First-principles data

Task: estimate the SevenNet-l3i5 (machine-learned potential) result for AlNbO4 (P21212).
Answer: lowest zone-centre optic mode frequency (negative when imaginary) 92.29 cm⁻¹

Q: What does GGA-PBEsol give for SrNa2Se2 (P-3m1)?
A: The electron effective mass m* is 0.22 m_e.

Q: What does rev-vdW-DF2 give for Ga5AlN5As (P3m1)?
A: The average volume per atom is 13 A^3/atom.

Task: estimate the SevenNet-0 (machine-learned potential) result for monoclinic Cu2GeS3 (Cc) (+2.25% shear strain between [001] and [010]).
Answer: energy difference ΔE with respect to the unstrained lattice 0.663 meV per atom and shearing stress (τ) 0.503 GPa